First-principles data

We ran B3LYP-D4/C-PCM with no outer waters on aqueous [Ti(C2H3O2)2(OH)3]⁻ (distorted octahedral, singlet, ligand bound by 3 carboxyl O; ligand, in any protonation state: acetate) and found that its shortest bond length from Ti to the ligand's carboxyl O is 2.096 Å, its longest bond length from Ti to the ligand's carboxyl O is 2.201 Å, its shortest bond length from Ti to hydroxide is 1.818 Å and its longest bond length from Ti to hydroxide is 1.863 Å.